We ran DFT-r2SCAN on K2SrF4 [#55] and found that its nearest neighbours (Sr–F) is 2.39 Å and its nearest neighbours (K–F) is 2.63 Å.
When Ca2HfH8 [#44] is calculated with DFT-HSE06, the theoretical band gap is 3.33 eV.